Computed values

Within HSE06, monoclinic Li4Zn4As3P (space group Cm) is found to have an avg. distance from As to its 7 NNs of 2.578 Å and an avg. distance from P to its 7 NNs of 2.524 Å.